First-principles data

Compound & Symmetry & System & Functional & Remark & Result & measured \\
\hline
SrCu & Pnma & neutral Cu vacancy (site 2 of 2), 32-atom cell & HISS & - & density of electronic states g(E) within roughly 0.4 eV on either side of the Fermi level 0.485 states/eV per atom & - \\
Ti$_{2}$Co$_{2}$NiSi$_{4}$(11-20) & P-3m1, trigonal & 7.6-Å-thick slab & OFR2 & doubtful: it includes the strain energy of another functional's geometry & surface energy 1.94 J m-2 & - \\
Cs$_{2}$Ga$_{2}$As$_{2}$O & - & slab model of the (110) surface, roughly 8 angstroms thick, using the ordered phase's crystallographic axes & r²SCAN & - & ionization potential 3.08 eV & - \\
Rb$_{4}$GaI$_{5}$(100) & I4, tetragonal & 11.2-Å-thick slab & HSE06 & - & surface energy 0.09 J m-2 & - \\
RbLi2InCl6 & R-3 & neutral In interstitial, 30-atom cell & HISS & - & calculated widest DOS gap near the Fermi level E$_{F}$ 2.084 eV; calculated gap between the highest occupied and lowest unoccupied levels 1.472 eV; cell spin magnetic moment 1 Bohr magnetons; max. atomic spin moment m$_{s}$ 0.387 Bohr magnetons & - \\
Mg$_{7}$AgSi$_{4}$ & Cm, monoclinic & intermediate pair & MACE-MPA-0 (machine-learned potential) & - & pair interaction energy E$_{int}$ (negative values indicate attraction) 0.449 eV & - \\
Pd$_{6}$CuZn$_{2}$ & Fmmm, orthorhombic & neutral H interstitial defect, 27-site supercell, all Δμ = 0 relative to the elemental phases & PBEsol & - & ΔE$_{f}$ -0.36 eV & - \\
KBS$_{2}$(10-11) & R-3c, rhombohedral & 10.7-Å-thick slab & LDA & - & conduction band minimum below the vacuum level 3.00 eV & - \\
Ru$_{6}$ZnSi$_{5}$ & C2/m, monoclinic & As dopant on a Si site (site 1 of 3), 1-in-10 replacement & PET-OMAD-S (machine-learned potential) & - & energy of substitution 1.56 eV & - \\
Ti$_{3}$Ge & Cmcm, orthorhombic & - & MACE-MPA-0 (machine-learned potential) & without LO-TO splitting & highest Γ-point phonon frequency 254 cm-1 & - \\
Co$_{2}$MgSi & Immm, orthorhombic & - & MS0 & - & density of electronic states g(E) within roughly 0.4 eV on either side of the Fermi level 0.473 states/eV per atom & - \\
MgHf$_{2}$Ni$_{2}$ & - & slab model of the (100) surface, thickness t ≈ 7 Å (ordered-cell indices), Zr substitution at the outermost Hf sites & HSE06 & - & E$_{vac}$ − E$_{F}$ 3.79 eV & - \\
PbSe(10-10) & P6$_{3}$/mmc, hexagonal & 3.6-Å-thick slab & PBEsol & - & calculated VBM–CBM gap 0.00 eV & bulk PbSe (cubic, Fm-3m): band gap 0.28 eV \\
RuFeIrSi(110) & F-43m, cubic & 6.2-Å-thick slab & PBEsol & - & E$_{vac}$ − E$_{F}$ 4.95 eV & - \\
Ca$_{2}$ZrO$_{4}$(100) & Pbam, orthorhombic & 14.2-Å-thick slab & HSE06 & - & mean distance to the closest neighbouring atom 2.138 Å; slab thickness between the outermost nuclei 13.66 Å; shortest nearest-neighbor distance 1.951 Å & - \\
LaRh$_{2}$P$_{2}$(100) & P4/nmm, tetragonal & 12.5-Å-thick slab & PBEsol & - & surface energy 1.22 J m-2 & - \\
Ba$_{3}$As$_{2}$P & P-62m, hexagonal & neutral P vacancy defect, 36-atom supercell & r²SCAN & - & average outward displacement of the defect's nearest neighbors -0.467 Å; largest atomic shift in the host crystal 0.467 Å & - \\
cubic Laves phase TiCr$_{2}$ & - & Li dopant on a Ti site, 1-in-8 replacement & mBEEF & - & density of electronic states g(E) within roughly 0.4 eV on either side of the Fermi level 0.859 states/eV per atom & - \\
SrO$_{3}$ & Aea2, orthorhombic & - & PBEsol & - & bulk modulus 64 GPa & - \\
Hf$_{4}$GaN$_{2}$ & P2$_{1}$/m, monoclinic & neutral Hf vacancy defect (3-fold site), 28-site supercell, all Δμ = 0 relative to the elemental phases & PBEsol & doubtful: it relaxed to a cell whose proportions differ from the given one's by over 8% & ΔE$_{f}$ 2.46 eV & - \\
Pt$_{4}$Ni$_{3}$Sn(100) & I4/mmm, tetragonal & 9.7-Å-thick slab & PBEsol & - & E$_{vac}$ − E$_{F}$ 5.14 eV & - \\
Hf$_{2}$Ti$_{2}$VN$_{5}$ & R-3m, rhombohedral & P dopant on a N site (next to 6 Hf), dopant: P, 6.67% & PBEsol & doubtful: the cells may be in different spin or electronic states, so their differences needn't come from the stated change & density of electronic states g(E) within roughly 0.4 eV on either side of the Fermi level 0.483 states/eV per atom & - \\
HfTiSSe$_{3}$ & - & ultrathin sheet & HSE06 & - & ionization potential 5.92 eV & - \\
zinc-blende GaP & F-43m & Re substituting for Ga, 1 in 16 & r²SCAN & - & a-axis lattice constant 5.448 Å; average bond length at the dopant site (4 nearest neighbors) 2.292 Å; ΔV/V (per-atom volumes) -0.205 % & - \\